DFT results

* Yb2TcH6 (Fm-3m): DFT-r2SCAN average QTAIM charge of Yb 1.66 e, average QTAIM charge of Tc 0.00 e, average QTAIM charge of H -0.55 e
* MgPt5As (P4/mmm): DFT-r2SCAN average QTAIM charge of Mg 1.67 e, average QTAIM charge of Pt -0.42 e, average QTAIM charge of As 0.43 e
* BaMgAg (P-62m): DFT-r2SCAN average QTAIM charge of Ba 1.10 e, average QTAIM charge of Mg 0.74 e, average QTAIM charge of Ag -1.83 e
* CaPbIn2O6 (R3): DFT-r2SCAN average QTAIM charge of Ca 1.60 e, average QTAIM charge of Pb 2.09 e, average QTAIM charge of In 1.95 e, average QTAIM charge of O -1.26 e
* Rb3LaBr6 (P21/c): r2SCAN+rVV10 average QTAIM charge of Rb 0.85 e, average QTAIM charge of La 2.02 e, average QTAIM charge of Br -0.76 e
* MgZrP (P4/nmm): DFT-r2SCAN average QTAIM charge of Mg 1.58 e, average QTAIM charge of Zr 0.60 e, average QTAIM charge of P -2.18 e
* Ti3TaRh (C2/m): DFT-r2SCAN average QTAIM charge of Ti 0.93 e, average QTAIM charge of Ta -1.05 e, average QTAIM charge of Rh -1.73 e
* SrCaCdAs2 (Cmc21): r2SCAN+rVV10 average QTAIM charge of Sr 1.44 e, average QTAIM charge of Ca 1.40 e, average QTAIM charge of Cd 0.25 e, average QTAIM charge of As -1.55 e
* Fe2NiCu (Pmmm): DFT-r2SCAN average QTAIM charge of Fe 0.29 e, average QTAIM charge of Ni -0.32 e, average QTAIM charge of Cu -0.25 e
* YAgO2 (Pnma): DFT-r2SCAN average QTAIM charge of Ag 0.47 e, average QTAIM charge of Y 2.22 e, average QTAIM charge of O -1.34 e
* Zr2Co2Ir2ZnIn (P-4m2): DFT-r2SCAN average QTAIM charge of Zr 1.65 e, average QTAIM charge of Co -0.28 e, average QTAIM charge of Ir -1.69 e, average QTAIM charge of Zn 0.26 e, average QTAIM charge of In 0.37 e
* LaYScTe3 (P21/m): r2SCAN+rVV10 average QTAIM charge of La 1.55 e, average QTAIM charge of Y 1.64 e, average QTAIM charge of Sc 1.01 e, average QTAIM charge of Te -1.40 e
* Fe4Co (R-3m): DFT-r2SCAN average QTAIM charge of Fe 0.07 e, average QTAIM charge of Co -0.27 e
* HfNbCu2Si4 (P4mm): DFT-r2SCAN average QTAIM charge of Hf 1.49 e, average QTAIM charge of Nb 1.02 e, average QTAIM charge of Cu -0.24 e, average QTAIM charge of Si -0.51 e
* Ni3Al2 (P4/mmm): DFT-r2SCAN average QTAIM charge of Ni -1.27 e, average QTAIM charge of Al 1.91 e
* TlLaSiS4 (P21): r2SCAN+rVV10 average QTAIM charge of Tl 0.70 e, average QTAIM charge of La 1.95 e, average QTAIM charge of Si 2.70 e, average QTAIM charge of S -1.34 e
* IrPtB (Fdd2): DFT-r2SCAN average QTAIM charge of Ir -0.19 e, average QTAIM charge of Pt -0.14 e, average QTAIM charge of B 0.33 e
* BaCuTeF (P4/nmm): DFT-r2SCAN average QTAIM charge of Ba 1.56 e, average QTAIM charge of Cu 0.22 e, average QTAIM charge of Te -0.92 e, average QTAIM charge of F -0.86 e
* La4Co3Ge8 (Pmm2): DFT-r2SCAN average QTAIM charge of La 1.50 e, average QTAIM charge of Co -0.38 e, average QTAIM charge of Ge -0.61 e
* Fr2CuSb (Cmcm): r2SCAN+rVV10 average QTAIM charge of Fr 0.68 e, average QTAIM charge of Cu -0.26 e, average QTAIM charge of Sb -1.09 e
* ordered MgTe0.8S0.2 (P3m1): r2SCAN+rVV10 average QTAIM charge of Mg 1.62 e, average QTAIM charge of Te -1.61 e, average QTAIM charge of S -1.69 e
* La3Pd4Zn2 (C2/m): DFT-r2SCAN average QTAIM charge of La 1.50 e, average QTAIM charge of Pd -1.08 e, average QTAIM charge of Zn -0.09 e
* Ca2IrGa2 (C2/m): DFT-r2SCAN average QTAIM charge of Ca 1.35 e, average QTAIM charge of Ir -1.65 e, average QTAIM charge of Ga -0.53 e
* DyGa (Cmcm): DFT-r2SCAN average QTAIM charge of Dy 1.44 e, average QTAIM charge of Ga -1.44 e
* Pd2InS3 (P-3m1): DFT-r2SCAN average QTAIM charge of Pd 0.31 e, average QTAIM charge of In 0.94 e, average QTAIM charge of S -0.52 e
* BaAu4Ge3 (P4/mmm): DFT-r2SCAN average QTAIM charge of Ba 1.33 e, average QTAIM charge of Au -0.48 e, average QTAIM charge of Ge 0.20 e
* C8H24N4O20P4 (P-1): r2SCAN+rVV10 average QTAIM charge of C 1.01 e, average QTAIM charge of H 0.41 e, average QTAIM charge of P 3.86 e, average QTAIM charge of O -1.43 e, average QTAIM charge of N -1.16 e
* Sr2PdCu2 (C2/c): DFT-r2SCAN average QTAIM charge of Sr 1.27 e, average QTAIM charge of Pd -1.23 e, average QTAIM charge of Cu -0.65 e
* Sr2NiPdO5 (Cmc21): r2SCAN+U average QTAIM charge of Sr 1.59 e, average QTAIM charge of Ni 1.22 e, average QTAIM charge of Pd 1.38 e, average QTAIM charge of O -1.15 e
* La3HfBi5 (P63/mcm): r2SCAN+rVV10 average QTAIM charge of La 1.45 e, average QTAIM charge of Hf 1.27 e, average QTAIM charge of Bi -1.12 e
* Na3Mn(BO3)(PO4) (P21/m): r2SCAN+U average QTAIM charge of Na 0.89 e, average QTAIM charge of Mn 1.86 e, average QTAIM charge of B 2.39 e, average QTAIM charge of P 3.87 e, average QTAIM charge of O -1.54 e
* TiPdSb (Pnma): DFT-r2SCAN average QTAIM charge of Ti 1.31 e, average QTAIM charge of Pd -0.68 e, average QTAIM charge of Sb -0.62 e